Ba2PdWO6 (barium palladium tungsten oxide) (Fm-3m, cubic), on the lattice of Ba2NiWO6
functional: LDA
electronic DOS in a window of about ±0.2 eV centered on the Fermi energy: 0.287 states/eV per atom

Fe-Ni compound Fe2Ni (Fd-3m, cubic)
functional: WC
electronic DOS in a window of about ±0.2 eV centered on the Fermi energy: 0.793 states/eV per atom
spin polarisation of the electronic states near the Fermi level: -26.90 %
maximum local spin moment: 2.085 μ_B
total energy with respect to the I4/mmm structure: 211.5 meV/atom

SnReS2Se2 (P3m1, trigonal)
functional: PBE+D3(BJ)
electronic DOS in a window of about ±0.2 eV centered on the Fermi energy: 0.469 states/eV per atom

InBAsSb (Pmm2, orthorhombic), at 3 GPa
functional: PBEsol
electronic DOS in a window of about ±0.2 eV centered on the Fermi energy: 0.345 states/eV per atom
mean carrier speed at the Fermi energy: 7.484 10⁵ m/s

Pb2SnNbO6 (lead tin niobium oxide) (P4/mmm, tetragonal), at 9 GPa
functional: PBEsol
electronic DOS in a window of about ±0.2 eV centered on the Fermi energy: 0.388 states/eV per atom

Co2PF (R-3m)
functional: PBEsol
electronic DOS in a window of about ±0.2 eV centered on the Fermi energy: 0.711 states/eV per atom
mean carrier speed at the Fermi energy: 2.651 10⁵ m/s

Sr-Tl compound SrTl (Pm-3m, cubic), +1.2% biaxial strain in the (001) plane
functional: PBEsol
electronic DOS in a window of about ±0.2 eV centered on the Fermi energy: 0.574 states/eV per atom
mean carrier speed at the Fermi energy: 7.707 10⁵ m/s
energy relative to the unstrained structure: 1.716 meV/atom
mean in-plane stress (negative in compression): 0.680 GPa

WTaIrPt (Pmm2), at 12 GPa
functional: PBEsol
electronic DOS in a window of about ±0.2 eV centered on the Fermi energy: 0.624 states/eV per atom
mean carrier speed at the Fermi energy: 4.511 10⁵ m/s

NiCoSi2 (nickel cobalt silicide) (P4/mmm, tetragonal), on the lattice of RuCoSi2
functional: optB88-vdW
electronic DOS in a window of about ±0.2 eV centered on the Fermi energy: 0.613 states/eV per atom
mean carrier speed at the Fermi energy: 3.967 10⁵ m/s

Pt (Im-3m)
functional: WC
electronic DOS in a window of about ±0.2 eV centered on the Fermi energy: 0.989 states/eV per atom
mean carrier speed at the Fermi energy: 6.663 10⁵ m/s

HfSnSe2Te2 (P-6m2), at 3 GPa
functional: PBEsol
electronic DOS in a window of about ±0.2 eV centered on the Fermi energy: 0.404 states/eV per atom

ordered HgS0.5Se0.5 (R-3m, rhombohedral)
functional: PBE
electronic DOS in a window of about ±0.2 eV centered on the Fermi energy: 0.504 states/eV per atom
mean carrier speed at the Fermi energy: 4.944 10⁵ m/s
Voigt–Reuss–Hill shear modulus: 16.83 GPa
polycrystalline Young's modulus (Hill): 46.27 GPa
single-crystal elastic constant C11: 85.48 GPa
single-crystal elastic constant C12: 50.66 GPa

TiAlAs (titanium aluminum arsenide) (Fdd2, orthorhombic), +1.2% biaxial strain in the (001) plane
functional: optB88-vdW
electronic DOS in a window of about ±0.2 eV centered on the Fermi energy: 0.363 states/eV per atom
energy relative to the unstrained structure: 4.053 meV/atom
mean in-plane stress (negative in compression): 3.433 GPa

W-Mo compound WMo2 (Fmmm, orthorhombic), on the lattice of NbMo2
functional: PBE
electronic DOS in a window of about ±0.2 eV centered on the Fermi energy: 0.590 states/eV per atom
mean carrier speed at the Fermi energy: 6.869 10⁵ m/s

Li-Pb-Sn compound Li2PbSn (P4/mmm, tetragonal), -3% uniaxial strain along [110]
functional: PBEsol
remark: doubtful: the k-mesh, or the interpolation on it, may be too coarse
electronic DOS in a window of about ±0.2 eV centered on the Fermi energy: 0.391 states/eV per atom
mean carrier speed at the Fermi energy: 9.543 10⁵ m/s

Fe-Co-Ni compound Fe3CoNi (Fmm2, orthorhombic)
functional: PBE
electronic DOS in a window of about ±0.2 eV centered on the Fermi energy: 0.749 states/eV per atom
spin polarisation of the electronic states near the Fermi level: -48.66 %
maximum local spin moment: 2.598 μ_B

Au-Cu-In-Sn compound Au2Cu2In3Sn (Pmm2, orthorhombic), +2% biaxial strain in the (010) plane
functional: PBE
remark: doubtful
electronic DOS in a window of about ±0.2 eV centered on the Fermi energy: 0.315 states/eV per atom
energy relative to the unstrained structure: 1.481 meV/atom

TiTa2NbC4 (titanium tantalum niobium carbide) (C2/m, monoclinic), -1% uniaxial strain along [100]
functional: r2SCAN
electronic DOS in a window of about ±0.2 eV centered on the Fermi energy: 0.310 states/eV per atom
energy relative to the unstrained structure: 1.737 meV/atom
uniaxial normal stress (compression negative): -4.993 GPa

Mg2AsTe2 (P63/mmc, hexagonal)
functional: PBE+D3(BJ)
remark: doubtful
electronic DOS in a window of about ±0.2 eV centered on the Fermi energy: 0.684 states/eV per atom

PtNi3Si4 (platinum nickel silicide) (Pm, monoclinic), -3% uniaxial strain along [010]
functional: PBE
electronic DOS in a window of about ±0.2 eV centered on the Fermi energy: 0.328 states/eV per atom
energy relative to the unstrained structure: 3.617 meV/atom
uniaxial normal stress (compression negative): -3.084 GPa

rutile-type tungsten dioxide
functional: r2SCAN
electronic DOS in a window of about ±0.2 eV centered on the Fermi energy: 0.287 states/eV per atom

WVS2Se2 (P3m1, trigonal), +3% biaxial strain in the (0001) plane
functional: LDA
electronic DOS in a window of about ±0.2 eV centered on the Fermi energy: 0.423 states/eV per atom
spin polarisation of the electronic states near the Fermi level: -36.45 %
maximum local spin moment: 0.546 μ_B

Zr2NCl (P-6m2, hexagonal), +1.2% biaxial strain in the (0001) plane
functional: MS2
electronic DOS in a window of about ±0.2 eV centered on the Fermi energy: 0.397 states/eV per atom
mean carrier speed at the Fermi energy: 3.935 10⁵ m/s

Li-Na-Ga compound Li2NaGa2 (I4/mmm, tetragonal)
functional: PBE
electronic DOS in a window of about ±0.2 eV centered on the Fermi energy: 0.414 states/eV per atom

nickel disilicide (Fm-3m, cubic), +3.6% shear strain between [001] and [110]
functional: PBE
electronic DOS in a window of about ±0.2 eV centered on the Fermi energy: 0.307 states/eV per atom
mean carrier speed at the Fermi energy: 6.518 10⁵ m/s
energy relative to the unstrained structure: 3.535 meV/atom
shear component of the stress tensor: 2.489 GPa

W2SiC (P4/mmm, tetragonal)
functional: PBE
electronic DOS in a window of about ±0.2 eV centered on the Fermi energy: 0.592 states/eV per atom
mean carrier speed at the Fermi energy: 5.076 10⁵ m/s
Voigt–Reuss–Hill shear modulus: 76.40 GPa
polycrystalline Young's modulus (Hill): 207.6 GPa
single-crystal elastic constant C11: 339.8 GPa
single-crystal elastic constant C12: 276.1 GPa

RuCoAl2 (P4/mmm)
functional: LDA
electronic DOS in a window of about ±0.2 eV centered on the Fermi energy: 0.580 states/eV per atom
mean carrier speed at the Fermi energy: 4.140 10⁵ m/s

W-Mo compound WMo5 (P4/mmm, tetragonal)
functional: PBE
remark: doubtful
electronic DOS in a window of about ±0.2 eV centered on the Fermi energy: 0.550 states/eV per atom

WZrS3Se (P3m1, trigonal), +1.2% biaxial strain in the (0001) plane
functional: LDA
remark: doubtful
electronic DOS in a window of about ±0.2 eV centered on the Fermi energy: 0.213 states/eV per atom

Mo-Cu compound MoCu (R-3m, rhombohedral)
functional: PBE
electronic DOS in a window of about ±0.2 eV centered on the Fermi energy: 0.744 states/eV per atom
mean carrier speed at the Fermi energy: 5.784 10⁵ m/s

TaNbCN (P4/mmm, tetragonal)
functional: WC
electronic DOS in a window of about ±0.2 eV centered on the Fermi energy: 0.405 states/eV per atom
mean carrier speed at the Fermi energy: 8.334 10⁵ m/s

TaSe2, sheet
functional: AM05
electronic DOS in a window of about ±0.2 eV centered on the Fermi energy: 0.806 states/eV per atom